Formula; Space group; Functional; Result
CaMgAg; P-62m; DFT-r2SCAN; "ε_1 at 633 nm -13; imaginary relative permittivity (2nk) at 633 nm 5.7"
RbAcS2; R-3m; r2SCAN+rVV10; "calculated min. direct gap 3.24 eV; calculated electronic band gap E_g with SOC included 3.08 eV"